With DFT-r2SCAN, we obtain for ivsite (Na3HS2O8) an electron band mass of 0.57 m₀.
With DFT-r2SCAN, we obtain for Bi2CaO4 [#74] an electron band mass of 0.75 m₀.
With r²SCAN+rVV10, we obtain for C4H6CaN6O8P2 [#14] an electron band mass of 8.60 m₀.
With DFT-r2SCAN, we obtain for TaAm2YO6 [#14] an electron band mass of 1.00 m₀.
With r²SCAN+rVV10, we obtain for EuNaRb2Br6 [#225] an electron band mass of 5.60 m₀.
With r²SCAN+rVV10, we obtain for PbCs2GeBr6 [#225] an electron band mass of 0.24 m₀.
Calculations on Al3RbCs2F12 [#166] with DFT-r2SCAN yield an electron band mass of 0.49 m₀.
With r²SCAN+rVV10, we obtain for C4H6N2O4 [P-1] an electron band mass of 5.50 m₀.